gaseous V(NtBu)H3, name: (tert-butylimido)trihydridovanadium; B2GP-PLYP-D3(BJ)//ωB97X-D3(BJ) (remark: not checked against measurements); vertical electron affinity: 0.44 eV; adiabatic electron affinity: 1.03 eV; anion vertical detachment energy: 1.43 eV
gaseous W(CO)5(py), name: pentacarbonyl(pyridine)tungsten; ωB97M-V//ωB97X-D3(BJ) (remark: not checked against measurements); vertical electron affinity: 0.51 eV; adiabatic electron affinity: 0.81 eV; anion vertical detachment energy: 0.93 eV
gaseous Ni(PH3), name: (phosphine)nickel; r²SCAN-D4//ωB97X-D3(BJ) (remark: not checked against measurements; the double hybrid and the other functionals disagree; this method's vertical and adiabatic electronic energies are in an impossible order, so at least one is poor); vertical electron affinity: 0.45 eV
gaseous V(NtBu)F3, name: (tert-butylimido)trifluorovanadium; r²SCAN-D4//ωB97X-D3(BJ) (remark: not checked against measurements); vertical electron affinity: 0.67 eV; adiabatic electron affinity: 1.58 eV; anion vertical detachment energy: 2.23 eV
gaseous V(NtBu)Cl3, name: (tert-butylimido)trichlorovanadium; B2GP-PLYP-D3(BJ)//ωB97X-D3(BJ) (remark: not checked against measurements); vertical electron affinity: 1.34 eV
gaseous CuF(hfac), name: fluoro(hexafluoroacetylacetonato)copper; B2GP-PLYP-D3(BJ)//ωB97X-D3(BJ) (remark: not checked against measurements; the double hybrid and the other functionals disagree); vertical electron affinity: 3.21 eV; anion vertical detachment energy: 4.65 eV